Computed values

- LiAlGe2P4 (I-4), (121) surface: r²SCAN (remark: may be polar) surface energy σ 0.9 J m-2
- FeRh3Zn2(11-20) slab (No. 164): r²SCAN surface energy σ 2.0 J m-2
- ordered Mg0.75Zn0.25Se(331) slab (No. 215): r²SCAN surface energy σ 0.7 J m-2
- NbO2 (Pna21), (100) surface: r²SCAN (remark: may be polar) surface energy σ 1.3 J m-2
- Mg4In34CrSnN40(310) slab (No. 6), without spin polarization: r²SCAN surface energy σ 1.4 J m-2
- Tl3V5O14(10-11) slab (No. 157): r2SCAN+U+rVV10 surface energy σ 0.5 J m-2
- MnAl7Nb8O31F(001) slab (No. 1): r²SCAN surface energy σ 0.8 J m-2
- CoScTe(100) slab (No. 216), without spin polarization: r²SCAN surface energy σ 1.5 J m-2
- Ba16GdSc15O40(20-1) slab (No. 6): r²SCAN surface energy σ 0.8 J m-2
- TlAg47S24(010) slab (No. 10): r²SCAN surface energy σ 0.4 J m-2
- Th6Zn3Ga2Al2Si7(0001) slab (No. 156): r²SCAN surface energy σ 0.6 J m-2
- gahnite (ZnAl2O4), (100) face, alternative termination: r²SCAN (remark: may be polar) surface energy σ 2.3 J m-2
- Pd3Ag3Zn2Al4(01-13) slab (No. 164): r²SCAN (remark: perhaps lowered by a distortion) surface energy σ 1.2 J m-2
- CaAlSiN3(110) slab (No. 9): r²SCAN (remark: may be polar) surface energy σ 1.8 J m-2
- YNi4Ru(041) slab (No. 65): r²SCAN surface energy σ 2.1 J m-2
- Re3As7(211) slab (No. 229): r2SCAN+rVV10 surface energy σ 1.1 J m-2
- La7Ti8Sb8AsO48 (P3), (01-11) surface: r²SCAN surface energy σ 0.9 J m-2
- Na2CoCuAl4Si2(001) slab (No. 139): r²SCAN surface energy σ 0.3 J m-2
- Hg2GeTe2Se2(001) slab (No. 5): r2SCAN+rVV10 surface energy σ 0.4 J m-2
- HfSnO4(111) slab (No. 13): r²SCAN surface energy σ 1.4 J m-2
- CsAg5Se3(111) slab (No. 136): r²SCAN surface energy σ 0.4 J m-2
- LiZr2N3(10-1) slab (No. 12): r²SCAN surface energy σ 1.2 J m-2
- NiCuZn2 (Pmmn), (211) surface, no spin: r²SCAN surface energy σ 1.5 J m-2
- PbCu5Pt2O12 (Pn-3), (110) surface: r²SCAN surface energy σ 1.2 J m-2